crystal, space group, case, theory, remark, specific surface energy [J/m2]
CuO, "P4₂/mmc, #131", "(1 0 1) facet, 5.0 Å film", PBE+D3(BJ), doubtful: it includes the strain energy of another functional's geometry, 1.20